Cu₃AsSe₃S (No. 160) / PET-OMat-S (machine-learned potential) / lowest Γ-point phonon frequency excluding acoustic modes (imaginary reported as negative): 69.50 cm-1
KCuMoN₂ (No. 115) / PET-OMat-S (machine-learned potential) / lowest Γ-point phonon frequency excluding acoustic modes (imaginary reported as negative): 45.02 cm-1
CuCoNi (No. 107) / SevenNet-l3i5 (machine-learned potential) / lowest Γ-point phonon frequency excluding acoustic modes (imaginary reported as negative): 156.4 cm-1
TaSi₂CGe₂ (No. 8) / PET-OMAD-S (machine-learned potential) / lowest Γ-point phonon frequency excluding acoustic modes (imaginary reported as negative): 62.54 cm-1
NiZnSn₂ (No. 164), at 7.5 GPa / PBEsol / lowest Γ-point phonon frequency excluding acoustic modes (imaginary reported as negative): 142.7 cm-1
lithium hexafluoroarsenate(V) (No. 148) / PBEsol / lowest Γ-point phonon frequency excluding acoustic modes (imaginary reported as negative): 83.18 cm-1 / mean high-frequency relative permittivity: 2.059 / isotropically averaged refractive index n(λ → ∞): 1.435 / birefringence (n_e − n_o): 0.002
InAlSb2 (R3m) / PET-MAD-S 1.6 (machine-learned potential) / lowest Γ-point phonon frequency excluding acoustic modes (imaginary reported as negative): 39.39 cm-1
boron nitride (No. 187) / GFN1-xTB (tight binding) / lowest Γ-point phonon frequency excluding acoustic modes (imaginary reported as negative): 11.80 cm-1